Crystal  Symmetry  System  Functional  Remark  Result  experimental value
KMnF3  -  (100) film, about 9 Å thick, with Cl for the outermost F  DFT-HSE06  -  net magnetic moment μ 1.00 μ_B/atom  -
baddeleyite-type TaNO  -  -  DFT-r2SCAN  -  calculated VBM–CBM gap 2.32 eV  band gap 2.5 eV
Hf4Zn5GaAl6  Fmmm  middle pair  SOGGA  doubtful: it includes the strain energy of another functional's geometry  defect–defect interaction energy (negative if attractive) 0.002 eV  -
Ta6C5  C2/m  -  DFT-PBEsol  -  E_form -0.72 eV per atom  -
Zr2PdNiCu2Ga2  P-4m2  neutral Cu vacancy (14-fold site), 32-atom cell  DFT-r2SCAN  -  D(E) averaged from about 0.4 eV below to about 0.4 eV above EF 0.435 states/eV per atom  -
Tl2SnF2Br2Cl2  C2/m  -  HLE17  -  calculated VBM–CBM gap 2.68 eV  -
Cd2Zn4S3Se3  Cm  -  PET-MAD-S 1.6 (machine-learned potential)  -  incompressibility 62 GPa  -
CsBiSSe  R3m  -  Hartree-Fock  -  calculated VBM–CBM gap 7.01 eV  -
VCrFeSi  F-43m  (110) slab, 8.0 Å film  DFT-PBEsol  -  work function 4.78 eV  -
PtPd2Te6  R-3  (10-11) slab, 11.3 Å film  DFT-r2SCAN  -  work function 4.92 eV  -
hexagonal tungsten mononitride  P-6m2  Ni_W center, 1 in 18  DFT-r2SCAN  -  D(E) averaged from about 0.4 eV below to about 0.4 eV above EF 0.427 states/eV per atom  -
TiNbGe2Si2  C2  -  DFT-PBEsol  -  D(E) averaged from about 0.2 eV below to about 0.2 eV above EF 0.285 states/eV per atom  -